Formula; Case; Method; Remark; Segregation energy from the energetically most favorable site in bulk rhodium (negative if exothermic) [eV]
F diffusion along the Rh(111)/N-terminated WC-type TaN(0001) coincidence interface; 16:13 coincidence cell, rotation angle 13.9°, TaN strained by 1.5% and 1.5%; RPBE; "the same calculation in r2SCAN missed its lab check; an idealized interface; some host atoms leave their sites in the lowest form; the defect probably lies lower away from the interface"; -2.02
migration of Si atoms along the symmetric Σ7 [1̄11] tilt grain boundary on the (321) plane in fcc Rh; -; r²SCAN; this method missed its lab check; -0.86